DFT results

Task: estimate the r2SCAN+SOC result for the cubic intermetallic Sr2Ca6Ir(111) surface (space group #225) (slab thickness = 19.5 Å).
Answer: work function 2.75 eV

Task: estimate the DFT-PBEsol result for a (10-11) slab of hexagonal zirconium cobalt silicide (ZrCo6Si6) (space group #191) (slab thickness = 7.3 Å).
Answer: work function 5.03 eV

Q: What does DFT-PBEsol give for the alpha′-Ag3In(311) surface (space group #221) (slab thickness = 5.0 Å)?
A: The work function is 4.35 eV.

Q: What does DFT-r2SCAN give for the tetragonal intermetallic Nb5Pd4Au(110) surface (space group #123) (slab thickness = 3.9 Å)?
A: The work function is 4.14 eV.

Q: What does DFT-PBEsol give for the tetragonal intermetallic Zr3Fe2Ir(110) surface (space group #123) (slab thickness = 9.0 Å)?
A: The work function is 4.15 eV.

Task: estimate the DFT-r2SCAN result for the monoclinic intermetallic MgIn2(001) surface (space group #15) (slab thickness = 20.6 Å).
Answer: work function 3.92 eV

Q: What does DFT-HSE06 give for the monoclinic RuAsSe(001) surface (space group #14) (slab thickness = 14.1 Å) (remark: doubtful)?
A: The work function is 4.96 eV.

Q: What does MS-B86bl give for a (010) slab of orthorhombic zirconium rhodium arsenide (ZrRhAs) (space group #62) (slab thickness = 5.9 Å)?
A: The work function is 4.00 eV.

Task: estimate the DFT-HSE06 result for the (100) surface of CaNi4Sn6 (space group I-42m) (10.1 Å film).
Answer: work function 4.31 eV

Task: estimate the DFT-r2SCAN result for the monoclinic intermetallic Co2PdNi3(100) surface (space group #12) (slab thickness = 8.2 Å).
Answer: work function 4.87 eV

Q: What does DFT-r2SCAN give for a (110)-oriented film of intermetallic Ti4FeNi (~8 Å thick, outermost Fe replaced by Cr)?
A: The work function is 4.36 eV.

Task: estimate the r2SCAN+SOC result for the (110) surface of VRuRhZn (space group F-43m) (6.3 Å film).
Answer: work function 4.70 eV